DFT results

GGA-PBEsol gives CuAsN2 in I-42d a G_H of 68.33 GPa, a Hill-averaged Young's modulus of 180.5 GPa, a second-order elastic constant C11 of 221.8 GPa, a second-order elastic constant C12 of 143.6 GPa, a second-order elastic constant C13 of 136.3 GPa and a second-order elastic constant C33 of 237.0 GPa.
PET-OMAD-S (machine-learned potential) gives ordered In0.25Ga0.5Al0.25Sb in Cm a G_H of 24.87 GPa, a Hill-averaged Young's modulus of 63.53 GPa, a Poisson's ratio (Voigt–Reuss–Hill average) of 0.277, a hardness (Vickers, empirical estimate) of 3.755 GPa, a longitudinal wave velocity of the polycrystalline aggregate of 3.903 km s⁻¹ and a speed of sound (shear waves, polycrystal) of 2.166 km s⁻¹.
PET-OMat-S (machine-learned potential) gives CdInAsTe in R3m a G_H of 16.72 GPa, a Hill-averaged Young's modulus of 43.98 GPa, a second-order elastic constant C11 of 65.58 GPa, a second-order elastic constant C12 of 26.42 GPa, a second-order elastic constant C13 of 25.13 GPa and a second-order elastic constant C33 of 73.17 GPa.
PET-OMAD-S (machine-learned potential) predicts that Mg2SnSiN4 in I-42m has a G_H of 79.66 GPa, a Hill-averaged Young's modulus of 203.3 GPa, a second-order elastic constant C11 of 208.9 GPa, a second-order elastic constant C12 of 139.0 GPa, a second-order elastic constant C13 of 109.1 GPa and a second-order elastic constant C33 of 227.8 GPa.
PET-OMat-S (machine-learned potential) predicts that RhPtNi2Ge2 in P4mm has a G_H of 58.69 GPa, a Hill-averaged Young's modulus of 159.4 GPa, a second-order elastic constant C11 of 228.0 GPa, a second-order elastic constant C12 of 165.7 GPa, a second-order elastic constant C13 of 147.8 GPa and a second-order elastic constant C33 of 320.9 GPa.
PET-MAD-S 1.6 (machine-learned potential) predicts that Fr2Ag3Au3S4 in P-1 (remark: doubtful: it relaxed to a cell whose proportions differ from the given one's by over 8%) has a G_H of 5.73 GPa, a Hill-averaged Young's modulus of 14.68 GPa, a highest zone-center phonon frequency of the computed cell of 330.9 cm-1, an energy of mixing ΔE_mix (reference states: FrAg3S2 and FrAu3S2, both in space group P-3m1) of -12.07 meV per atom, a Poisson's ratio (Voigt–Reuss–Hill average) of 0.280 and a longitudinal wave velocity of the polycrystalline aggregate of 1.683 km s⁻¹.
PET-OMat-S (machine-learned potential) predicts that In4BP5 in R3m has a G_H of 21.96 GPa, a Hill-averaged Young's modulus of 59.16 GPa, a second-order elastic constant C11 of 82.76 GPa, a second-order elastic constant C12 of 60.44 GPa, a second-order elastic constant C13 of 38.79 GPa and a second-order elastic constant C33 of 145.3 GPa.
SevenNet-0 (machine-learned potential) predicts that Co5Ni in P4/mmm has a G_H of 63.56 GPa, a Hill-averaged Young's modulus of 166.8 GPa, a second-order elastic constant C11 of 268.6 GPa, a second-order elastic constant C12 of 69.38 GPa, a second-order elastic constant C13 of 116.3 GPa and a second-order elastic constant C33 of 194.3 GPa.
GGA-PBEsol gives Ga2SiS in I-42d a G_H of 37.02 GPa, a Hill-averaged Young's modulus of 93.74 GPa, a second-order elastic constant C11 of 98.51 GPa, a second-order elastic constant C12 of 54.02 GPa and a second-order elastic constant C13 of 48.29 GPa.
PET-OMAD-S (machine-learned potential) gives ScAl2N3 in I-4m2 a G_H of 71.07 GPa, a Hill-averaged Young's modulus of 187.8 GPa, a second-order elastic constant C11 of 318.0 GPa, a second-order elastic constant C12 of 66.90 GPa, a second-order elastic constant C13 of 144.2 GPa and a second-order elastic constant C33 of 229.9 GPa.
MACE-MPA-0 (machine-learned potential) gives Hg2Zn4SeTe5 in P3m1 a G_H of 18.04 GPa, a Hill-averaged Young's modulus of 47.44 GPa, a second-order elastic constant C11 of 67.41 GPa, a second-order elastic constant C12 of 34.29 GPa, a second-order elastic constant C13 of 25.01 GPa and a second-order elastic constant C33 of 81.39 GPa.
PET-MAD-S 1.6 (machine-learned potential) gives Sc4InAl2N7 in R3m a G_H of 143.6 GPa, a Hill-averaged Young's modulus of 351.4 GPa, a second-order elastic constant C11 of 423.0 GPa, a second-order elastic constant C12 of 122.2 GPa, a second-order elastic constant C13 of 89.76 GPa and a second-order elastic constant C33 of 458.2 GPa.
PET-OMat-S (machine-learned potential) predicts that Sc3Zr2TiCo6 in Cmmm has a G_H of 52.66 GPa, a Hill-averaged Young's modulus of 138.0 GPa, a highest zone-center phonon frequency of the computed cell of 281.4 cm-1, an energy of mixing ΔE_mix (reference states: ScTiCo2 and ScZrCo2, both in space group P4/mmm) of 9.722 meV per atom, a Poisson's ratio (Voigt–Reuss–Hill average) of 0.310 and a longitudinal wave velocity of the polycrystalline aggregate of 5.438 km s⁻¹.
GGA-PBEsol gives TlTaF6 in R-3 a G_H of 4.01 GPa, a Hill-averaged Young's modulus of 10.93 GPa, a second-order elastic constant C11 of 18.94 GPa, a second-order elastic constant C12 of 8.01 GPa and a second-order elastic constant C13 of 12.52 GPa.
MACE-MPA-0 (machine-learned potential) predicts that In2GaNSb2 in P3m1 has a G_H of 13.92 GPa, a Hill-averaged Young's modulus of 38.41 GPa, a second-order elastic constant C11 of 70.00 GPa, a second-order elastic constant C12 of 47.92 GPa, a second-order elastic constant C13 of 37.67 GPa and a second-order elastic constant C33 of 91.90 GPa.
vdW-DF2 predicts that KSrBi in F-43m has a G_H of 10.12 GPa, a Hill-averaged Young's modulus of 25.59 GPa, a second-order elastic constant C11 of 33.92 GPa, a second-order elastic constant C12 of 10.13 GPa and a second-order elastic constant C44 of 9.09 GPa.
PET-OMat-S (machine-learned potential) gives MgAg2SnS4 in I-4 a G_H of 14.60 GPa, a Hill-averaged Young's modulus of 39.98 GPa, a second-order elastic constant C11 of 62.63 GPa, a second-order elastic constant C12 of 46.30 GPa, a second-order elastic constant C13 of 44.67 GPa and a second-order elastic constant C33 of 61.96 GPa.
Stillinger-Weber (force field) predicts that ordered Zn0.5Hg0.5Se0.25S0.5Te0.25 in Pm has a G_H of 25.48 GPa, a Hill-averaged Young's modulus of 68.16 GPa, a highest zone-center phonon frequency of the computed cell of 412.1 cm-1, a Poisson's ratio (Voigt–Reuss–Hill average) of 0.337, a longitudinal wave velocity of the polycrystalline aggregate of 3.951 km s⁻¹ and a speed of sound (shear waves, polycrystal) of 1.957 km s⁻¹.
GFN1-xTB (tight binding) predicts that Ir7Cu in Fm-3m has a G_H of 93.40 GPa, a Hill-averaged Young's modulus of 241.0 GPa, a second-order elastic constant C11 of 289.2 GPa, a second-order elastic constant C12 of 142.1 GPa, a second-order elastic constant C44 of 109.6 GPa and a Poisson's ratio (Voigt–Reuss–Hill average) of 0.290.
SevenNet-0 (machine-learned potential) gives Hf2Ta3N4 in P-3m1 a G_H of 53.79 GPa, a Hill-averaged Young's modulus of 151.5 GPa, a second-order elastic constant C11 of 352.0 GPa, a second-order elastic constant C12 of 234.1 GPa, a second-order elastic constant C13 of 242.7 GPa and a second-order elastic constant C33 of 323.5 GPa.
SevenNet-0 (machine-learned potential) gives Y3NiAl5 in P-62m a G_H of 31.37 GPa, a Hill-averaged Young's modulus of 82.82 GPa, a second-order elastic constant C11 of 109.2 GPa, a second-order elastic constant C12 of 57.22 GPa, a second-order elastic constant C13 of 59.47 GPa and a second-order elastic constant C33 of 121.0 GPa.
PET-OMat-S (machine-learned potential) predicts that ordered Sc2In0.5Ga0.5N in P-6m2 has a G_H of 65.18 GPa, a Hill-averaged Young's modulus of 159.0 GPa, a second-order elastic constant C11 of 193.8 GPa, a second-order elastic constant C12 of 62.90 GPa, a second-order elastic constant C13 of 40.59 GPa and a second-order elastic constant C33 of 177.4 GPa.
PET-OMat-S+D3(BJ) (machine-learned potential) predicts that ScInGaAl3P6 in P3 has a G_H of 28.90 GPa, a Hill-averaged Young's modulus of 77.12 GPa, a highest zone-center phonon frequency of the computed cell of 411.4 cm-1, an energy of mixing ΔE_mix (reference states: In2GaAl3P6 and Sc2GaAl3P6, both in space group P31m) of 2.449 meV per atom, a Poisson's ratio (Voigt–Reuss–Hill average) of 0.334 and a longitudinal wave velocity of the polycrystalline aggregate of 6.088 km s⁻¹.
GGA-PBEsol gives ordered Mg0.5Cd0.25Zn0.25O in P-4m2 a G_H of 34.17 GPa, a Hill-averaged Young's modulus of 93.69 GPa, a second-order elastic constant C11 of 187.8 GPa, a second-order elastic constant C12 of 67.49 GPa and a second-order elastic constant C13 of 110.5 GPa.
MACE-MPA-0 (machine-learned potential) predicts that InZnRhO4 in Imma has a G_H of 49.16 GPa, a Hill-averaged Young's modulus of 132.7 GPa, a highest zone-center phonon frequency of the computed cell of 549.9 cm-1, a Poisson's ratio (Voigt–Reuss–Hill average) of 0.350, a longitudinal wave velocity of the polycrystalline aggregate of 5.652 km s⁻¹ and a speed of sound (shear waves, polycrystal) of 2.716 km s⁻¹.
PET-MAD-S 1.6 (machine-learned potential) predicts that BaAg2GaGe in I-4m2 has a G_H of 18.99 GPa, a Hill-averaged Young's modulus of 50.79 GPa, a second-order elastic constant C11 of 88.85 GPa, a second-order elastic constant C12 of 22.93 GPa, a second-order elastic constant C13 of 42.39 GPa and a second-order elastic constant C33 of 75.08 GPa.
r²SCAN gives CdSbP in I212121 a G_H of 23.27 GPa, a Hill-averaged Young's modulus of 58.58 GPa, a Poisson's ratio (Voigt–Reuss–Hill average) of 0.259, a longitudinal wave velocity of the polycrystalline aggregate of 3.603 km s⁻¹ and a speed of sound (shear waves, polycrystal) of 2.055 km s⁻¹.
MACE-MPA-0 (machine-learned potential) predicts that FeCo2Al4 in I4/mmm has a G_H of 92.01 GPa, a Hill-averaged Young's modulus of 229.1 GPa, a second-order elastic constant C11 of 260.9 GPa, a second-order elastic constant C12 of 96.07 GPa, a second-order elastic constant C13 of 98.31 GPa and a second-order elastic constant C33 of 240.9 GPa.
MACE-MPA-0 (machine-learned potential) gives ZrNbP2 in R3m a G_H of 71.80 GPa, a Hill-averaged Young's modulus of 176.7 GPa, a second-order elastic constant C11 of 185.7 GPa, a second-order elastic constant C12 of 35.49 GPa, a second-order elastic constant C13 of 89.33 GPa and a second-order elastic constant C33 of 204.0 GPa.
PET-MAD-S 1.6 (machine-learned potential) predicts that B5AlP4As2 in P3m1 has a G_H of 103.2 GPa, a Hill-averaged Young's modulus of 244.6 GPa, a second-order elastic constant C11 of 282.8 GPa, a second-order elastic constant C12 of 54.78 GPa, a second-order elastic constant C13 of 41.05 GPa and a second-order elastic constant C33 of 325.5 GPa.
GGA-PBEsol gives ordered Cd0.2Hg0.8Se0.8Te0.2 in Imm2 a G_H of 14.11 GPa, a Hill-averaged Young's modulus of 38.64 GPa, a Poisson's ratio (Voigt–Reuss–Hill average) of 0.369, a longitudinal wave velocity of the polycrystalline aggregate of 2.999 km s⁻¹, a speed of sound (shear waves, polycrystal) of 1.366 km s⁻¹ and a θ_D from elastic constants of 147.8 K.
MACE-MPA-0 (machine-learned potential) gives AcLaTl2S4 in P2/m a G_H of 18.86 GPa, a Hill-averaged Young's modulus of 48.37 GPa, a highest zone-center phonon frequency of the computed cell of 242.3 cm-1, a Poisson's ratio (Voigt–Reuss–Hill average) of 0.283, a longitudinal wave velocity of the polycrystalline aggregate of 3.202 km s⁻¹ and a speed of sound (shear waves, polycrystal) of 1.763 km s⁻¹.